Calculated properties

We ran a collision-limit estimate on ωB97M-V//PBE0-D3(BJ) with Lindemann falloff on the gas-phase reaction PtCl2(CO)2 → PtCl2(CO) + CO (remark: not checked against measurements) and found that its log₁₀ k_ub (s⁻¹), upper bound at T = 300 °C and p(N2) = 100 Pa is 0.8.
We ran a collision-limit estimate on ωB97M(2)//PBE0-D3(BJ) with Lindemann falloff on the gas-phase reaction HfF3 → HfF2 + F (remark: not checked against measurements) and found that its log₁₀ k_ub (s⁻¹), upper bound at T = 300 °C and p(N2) = 100 Pa is -44.0.
We ran transition-state theory on ωB97M(2)//PBE0-D3(BJ) with Lindemann falloff on the gas-phase reaction Al(iPr-amd)Cl2 → Al(CH3)Cl2 + CH3CH(CH3)NCNCH(CH3)CH3 (iPr-amd: N,N'-diisopropylacetamidinate) (remark: the same calculation in ωB97M-V missed its lab check on main-group rates; the saddle lies below the separated products; a bond opens before this saddle, over an unknown barrier) and found that its log₁₀ k_ub (s⁻¹), upper bound at T = 300 °C and p(N2) = 100 Pa is -9.9.
When the gas-phase reaction CH2CHCHCCCH2 → CH2CHCCCCH2 + H is calculated with a collision-limit estimate on ωB97M(2)//PBE0-D3(BJ) with Lindemann falloff (remark: not checked against measurements), the log₁₀ k_ub (s⁻¹), upper bound at T = 300 °C and p(N2) = 100 Pa is -16.7.
When the gas-phase reaction Zn(C2H5)I → ZnI + C2H5 is calculated with a collision-limit estimate on PBE0-D3(BJ) with Lindemann falloff (remark: not checked against measurements), the log₁₀ k_ub (s⁻¹), upper bound at T = 300 °C and p(N2) = 100 Pa is -6.3.
When the gas-phase reaction Al(C2H5)2Cp → Al(C2H5)(CH2)Cp + CH3 is calculated with a collision-limit estimate on ωB97M-V//PBE0-D3(BJ) with Lindemann falloff (remark: not checked against measurements), the log₁₀ k_ub (s⁻¹), upper bound at T = 300 °C and p(N2) = 100 Pa is -12.5.
We ran a collision-limit estimate on PBE0-D3(BJ) with Lindemann falloff on the gas-phase reaction CH3Br → CH3 + Br (remark: not checked against measurements) and found that its log₁₀ k_ub (s⁻¹), upper bound at T = 300 °C and p(N2) = 100 Pa is -13.9.
We ran a collision-limit estimate on PBE0-D3(BJ) with Lindemann falloff on the gas-phase reaction Al(CH3CH(CH2)CH3)2(EtCp) → Al(CH3CH(CH2)CH3)2 + EtCp (remark: not checked against measurements) and found that its log₁₀ k_ub (s⁻¹), upper bound at T = 300 °C and p(N2) = 100 Pa is -8.7.
When the gas-phase reaction WOI3 → WI3 + O is calculated with a collision-limit estimate on ωB97M-V//PBE0-D3(BJ) with Lindemann falloff (remark: not checked against measurements), the log₁₀ k_ub (s⁻¹), upper bound at T = 300 °C and p(N2) = 100 Pa is -43.6.
We ran a collision-limit estimate on CCSD(T)//PBE0-D3(BJ) with Lindemann falloff on the gas-phase reaction AlHF2 → AlHF + F (remark: not checked against measurements) and found that its log₁₀ k_ub (s⁻¹), upper bound at T = 300 °C and p(N2) = 100 Pa is -46.4.
When the gas-phase reaction cyclo[CH2CH2CH2CHCH] → cyclo[CH2CHCH2CHCH] + H is calculated with a collision-limit estimate on PBE0-D3(BJ) with Lindemann falloff (remark: not checked against measurements), the log₁₀ k_ub (s⁻¹), upper bound at T = 300 °C and p(N2) = 100 Pa is -18.3.
We ran a collision-limit estimate on ωB97M(2)//PBE0-D3(BJ) with Lindemann falloff on the gas-phase reaction Al(CH3CH(CH2)CH3)Br2 → Al(CH3CHCH2)Br2 + CH3 (remark: not checked against measurements) and found that its log₁₀ k_ub (s⁻¹), upper bound at T = 300 °C and p(N2) = 100 Pa is -11.8.
We ran a collision-limit estimate on ωB97M(2)//PBE0-D3(BJ) with Lindemann falloff on the gas-phase reaction (CH3)3CNH2 → CH3C(CH3)CH3 + NH2 (remark: not checked against measurements) and found that its log₁₀ k_ub (s⁻¹), upper bound at T = 300 °C and p(N2) = 100 Pa is -13.6.
When the gas-phase reaction cyclo[C(CH(CH3)2)CH2CH2CH(CH3)CH2CH] → cyclo[C(CHCH3)CH2CH2CH(CH3)CH2CH] + CH3 is calculated with a collision-limit estimate on r2SCAN-D4//PBE0-D3(BJ) with Lindemann falloff (remark: not checked against measurements), the log₁₀ k_ub (s⁻¹), upper bound at T = 300 °C and p(N2) = 100 Pa is -4.9.
When the gas-phase reaction Al(hfac)Cl2 → Al(hfac)Cl + Cl (hfac: hexafluoroacetylacetonate) is calculated with a collision-limit estimate on CCSD(T)//PBE0-D3(BJ) with Lindemann falloff (remark: not checked against measurements), the log₁₀ k_ub (s⁻¹), upper bound at T = 300 °C and p(N2) = 100 Pa is -22.2.
When the gas-phase reaction Al(iPr-amd)Cl2 → Al(CH3)Cl2 + CH3CH(CH3)NC(CH3)NCHCH3 (iPr-amd: N,N'-diisopropylacetamidinate) is calculated with transition-state theory on r2SCAN-D4//PBE0-D3(BJ) with Lindemann falloff (remark: the same calculation in ωB97M-V missed its lab check on main-group rates; the saddle lies below the separated products; a bond opens before this saddle, over an unknown barrier), the log₁₀ k_ub (s⁻¹), upper bound at T = 300 °C and p(N2) = 100 Pa is -9.3.